Q: What does optB88-vdW//r2SCAN+rVV10 give for the reaction O-[C4H12NSi]* + Hf(NMe2)4 → O-Hf(NMe2)3* + [C4H12NSi]NMe2 (Hf(NMe2)4 = tetrakis(dimethylamido)hafnium) at a full inhibitor layer of bis(dimethylamino)dimethylsilane (bound by SiMe2(NMe2)2 + H* → SiC4H12N* + C2H7N; 1.7 per nm²) on amorphous HfO2 with 6.7 OH per nm² (1.19 nm² cell) (remark: not checked against measurements; a higher saddle may lie on the way; an unconfirmed saddle; one patch of a glass that a learned potential made; other bonds change too)?
A: The apparent barrier (transition state vs. separated reactants) is 0.59 eV and the reaction barrier from the adsorbed state is 1.75 eV.

Q: What does LAK on r2SCAN geometries give for an O atom (bonded to 3 In; 3.37 Å from the defect) at an O vacancy holding one H (charge +1; as H on metal; the missing O was bonded to 4 In; nearest metals In at 2.2 Å, In at 2.2 Å, In at 2.4 Å, In at 2.6 Å and In at 3.6 Å) in am-In2O3 (remark: such values missed their lab check; a learned potential made the glass; includes a lasting rearrangement of the glass)?
A: The ¹⁷O quadrupole coupling constant (C_Q) is 2.84 MHz.

Task: estimate the r2SCAN+rVV10 result for one Kr atom in amorphous Si4O5N2 (at one cell's bottleneck, in a ring of 8 Si, 3 N and 5 O atoms, centred 1.86 Å from the nearest atom of the undisturbed glass, closest contact Kr to O 2.57 Å) (remark: not checked against measurements; a learned potential made the glass).
Answer: permeation barrier (highest point on the lowest-barrier path through the glass, relative to the free gas) 1.89 eV, percolation barrier for diffusion through the glass, measured from the deepest site 1.86 eV and ZPE-corrected minus uncorrected permeation barrier 0.02 eV

Q: What does B2GP-PLYP-D3(BJ)//ωB97X-D3(BJ) give for gaseous SiMe2(SiH3) (name: dimethyl(silyl)silicon) (remark: not checked against measurements)?
A: The vertical IP is 7.31 eV, the adiabatic ionisation energy is 6.46 eV, the electron affinity at the fixed neutral geometry is 0.62 eV, the adiabatic electron affinity (AEA) is 1.26 eV and the anion vertical detachment energy is 1.85 eV.

Q: What does optB88-vdW//rev-vdW-DF2 give for CH3NC(CH3)NC adsorbed on Ru(0001) (remark: the same calculation in rev-vdW-DF2 missed its lab check)?
A: The formation energy taking CH4(g), NH3(g) and H2(g) as reference states is 3.65 eV.

Task: estimate the HSE06 (partly with r2SCAN force constants) + T-matrix and Boltzmann transport result for an indium substitutional on carbon (In_C) in beta-SiC (defect density 1e20 cm-3, +2 charge state, 3 unpaired spins, electron-phonon scattering not included) (remark: the same calculation in r2SCAN missed its lab check on dopants that give free carriers; the defect's scattering is probably a little low; leaves out scattering by the defect's spin or reorientation; may not be converged in the phonon mesh; from a small supercell, whose images affect the defect strongly).
Answer: lattice thermal conductivity κ_L at 200 K 222 W m-1 K-1, lattice thermal conductivity κ_L at 400 K 154 W m-1 K-1 and lattice thermal conductivity κ_L at 600 K 118 W m-1 K-1

Q: What does PBEsol on rescaled r2SCAN geometries give for a free-standing 0.96 nm thick (100) film of Ir (space group Fm-3m) (number of atomic layers N = 5) (remark: this method missed its lab check on elements' work functions)?
A: The work function Φ is 5.72 eV.

Q: What does r2SCAN-D4//ωB97X-D3(BJ) give for the reaction Ti(O)H2(g) + e⁻ → TiH2⁻(g) + O(g) (remark: not checked against measurements; a ground state's spin is unsure)?
A: The thermodynamic threshold energy at 0 K is 6.52 eV.

Task: estimate the r2SCAN+rVV10 result for the reaction Si-Si + H2 → Si-H + H-Si of one molecule with one Si-Si bond in amorphous hydrogenated silicon with 10 at.% hydrogen content (simulated as H12Si108) (for one 2.33 Å bond taken as typical, between an attacked Si with 4 Si nearest neighbours and a leaving Si with 4, at 89°, 111° and 134° to the bond) (remark: a learned potential made the glass; other bonds change too; some cells of the glass have a lower form).
Answer: zero-point energy (ZPE) contribution to the transition state energy, referenced to the isolated molecule and the empty glass 0.03 eV

Q: What does r2SCAN+rVV10//rev-vdW-DF2 give for the reaction RhCl(PF3)2(g) + 1/2 H2O2(g) → Rh(s) + 2 PF3(g) + 1/2 O2(g) + HCl(g) (remark: this method missed its lab check, putting depositions too far uphill)?
A: The electronic energy of reaction is 1.03 eV, the Gibbs reaction energy at 200 °C, all gases at 1 bar each is -0.52 eV, the Gibbs reaction energy at 300 °C, all gases at 1 bar each is -0.79 eV and the Gibbs reaction energy at 400 °C, all gases at 1 bar each is -1.06 eV.

Task: estimate the r2SCAN-D4//ωB97X-D3(BJ) result for the gas-phase dissociative ionization e⁻ + RuCpEt(CO) → RuCpEt⁺ + CO + 2 e⁻ (remark: not checked against measurements).
Answer: thermodynamic threshold energy at 0 K 8.97 eV

Task: estimate the r2SCAN+rVV10 on rev-vdW-DF2 geometries result for an ordered monolayer of the thiol C11H24S (R-SH → RS* + ½ H2, R = undecyl) on clean Mo(110) (3.58 molecules per square nanometre, with 1 in the computational cell) (remark: not checked against measurements).
Answer: average reaction energy per adsorbate (uncoated surface and gas as reference, negative = favourable) -3.53 eV and work function Φ of the uncoated substrate 4.76 eV

Task: estimate the r2SCAN result for the germanium-hydrogen pair (Ge_Si–H_i) in β-Si3N4 (charge +1, C1 symmetry, local vibrational mode: the 2nd highest of 4, a bend or wag of H across its bond to N).
Answer: harmonic frequency 1403 1/cm and ν̃_harm (¹⁴N → ¹⁵N at an N 1.07 Å from the defect H) 1401 1/cm

Task: estimate the LDA result for polar orthorhombic (Pca21) HfO2 with Sr on 6.25% of the cation sites and compensating vacancies on 3.12% of the O sites (one Hf30Sr2O62 quasi-random supercell as a single-domain (111) film, equibiaxial strain of 0%, Voigt axes set with 1 on the long axis and 3 on the polarization vector counted from the fluorite structure) (remark: not checked against measurements).
Answer: elastic modulus C44 90 GPa, elastic modulus C55 85 GPa and elastic modulus C66 115 GPa

Q: What does PW6B95-D3(BJ)//ωB97X-D3(BJ) give for the gas-phase adduct of Mo(CO)5 with Si2H6 preceding oxidative addition to form Mo(SiH3)2(CO)5 (calculated as a singlet) (remark: not checked against measurements)?
A: The H − H(separated reactants) at 298 K is -82.4 kJ/mol.

Q: What does RPBE give for a single Mo adatom on Ta(110) with Ni in a quarter of its top layer (remark: not checked against measurements; the added element's arrangement is assumed)?
A: The lowest hopping diffusion barrier is 1.430 eV and the E_a (exchange mechanism, adatom with surface atom) is 0.334 eV.

Task: estimate the ωB97M-V/SMD//B3LYP-D4 result for HF2⁻ attack on a Si(OSiH3)2(OCH3)-OSiH3 cluster representing SiO2 with Si–O bond rupture in aqueous medium (associative attack at 1 molar etchant, with 3 more water molecules included explicitly) (remark: this method missed its lab check).
Answer: electronic energy of the pre-reaction complex with respect to the separated reactants -33.2 kJ/mol, ΔE‡_el (separated reactants → TS1, Si-F bond formation) -23.9 kJ/mol, E_el(adduct intermediate) − E_el(separated reactants) -49.5 kJ/mol, electronic energy of TS2 (Si-O bond cleavage and H transfer) relative to the separated reactants -20.5 kJ/mol and electronic energy of the exit-channel complex relative to the separated-reactant asymptote -70.6 kJ/mol

Task: estimate the LAK on r2SCAN geometries result for an O atom (neighbours Zn at 1.94 Å (which has 4 O), Zn at 2.05 Å (4 O), In at 2.19 Å (6 O), Zn at 2.22 Å (5 O); 2.35 Å from the defect) at interstitial H (charge 0; as H on metal; nearest metals Zn at 1.8 Å, Zn at 2.1 Å, In at 2.6 Å, Zn at 2.8 Å and In at 3.1 Å) in amorphous InGaZnO4 quenched at 3 K/ps (remark: a learned potential made the glass; the structure isn't a minimum in HSE06; this form is never the stable one in HSE06).
Answer: Fermi contact coupling A_iso of ¹⁷O -24.7 MHz, principal ¹⁷O HFCC (smallest in magnitude) -6.2 MHz, principal ¹⁷O HFCC (middle in magnitude) -6.5 MHz and largest-magnitude principal component of the oxygen-17 hyperfine interaction -61.3 MHz

Q: What does r2SCAN+rVV10 give for a loss peak (mostly the O-H stretch of OH bonded to two Al) in the infrared difference spectrum (after less before, reacting groups only, field normal to the surface, 20 cm-1 line width) of the step O-H* + SiH2Cl2 → O-SiH2Cl* + HCl on hydroxyl-covered (0001) face of alpha-Al2O3 with 15.3 bridged OH groups/nm² (slab model with a cell area of 1.4 nm²) (remark: such values missed their lab check in r2SCAN+rVV10; the product may have lower forms)?
A: The harmonic vibrational frequency is 3865 1/cm.

Task: estimate the ωB97M-V//ωB97X-D3(BJ) result for the exit-channel complex of the gas-phase SiH2I2 + Al(C2H5)3 → SiHI2CH2CH3 + AlH(C2H5)2 ligand exchange (calculated as a singlet) (remark: not checked against measurements).
Answer: H − H(separated reactants) at 298 K -64.6 kJ/mol

Q: What does r2SCAN give for an O atom (neighbours Ga at 1.90 Å (which has 4 O), Ga at 1.96 Å (4 O), In at 2.27 Å (5 O), In at 2.32 Å (5 O); 2.5 Å from the defect) at an O vacancy (charge +2; the missing O was bonded to 1 In and 2 Ga; nearest metals In at 2.1 Å, Ga at 2.2 Å, Ga at 2.3 Å, Ga at 2.7 Å and Ga at 3.2 Å) in amorphous indium gallium oxide with an atomic In:Ga ratio of 1:1 (remark: not checked against measurements; a learned potential made the glass; includes a lasting rearrangement of the glass; without the cell's charged background, about 0.2 eV higher per unit of positive charge; with the core hole its sign may differ)?
A: The initial-state O 1s binding energy relative to the average for oxygen in the defect-free film is 0.88 eV and the change in the atom's initial-state O 1s binding energy on introducing the defect is 0.92 eV.

Task: estimate the harmonic transition-state theory on optB88-vdW//rev-vdW-DF2 result for *OSiO → *SiO + *O on the Co/Si-terminated CoSi(100) facet (remark: the same calculation in rev-vdW-DF2 missed its lab check on barriers).
Answer: log₁₀ of the forward rate constant k_f (s⁻¹) at 200 °C 3.4, log₁₀ of the forward rate constant k_f (s⁻¹) at 300 °C 5.1, log₁₀ of the forward rate constant k_f (s⁻¹) at 400 °C 6.3 and log10(k_rev/s⁻¹) at 300 °C, per site at unit coverages 9.7

Task: estimate the r2SCAN result for polar orthorhombic (Pca21) Hf0.5Zr0.5O2 with Zn on 3.12% of the cation sites and compensating vacancies on 1.56% of the O sites (stress-free, one quasi-random Zr16Hf15ZnO63 cell) (remark: not checked against measurements).
Answer: unit-cell dimension a 5.260 Å, cell length b 5.049 Å and cell length c 5.091 Å

Q: What does r2SCAN give for an O atom (bonded to 1 In, 1 Ga and 1 Zn at 1.83 to 2.13 Å) in a-InGaZnO (In:Ga:Zn = 2:1:1) (undefected host, quenched structure no. 2) (remark: such values missed their lab check; a learned potential made the glass)?
A: The ¹⁷O quadrupole coupling constant (C_Q) is 4.99 MHz and the asymmetry parameter of the nuclear quadrupole interaction is 0.17.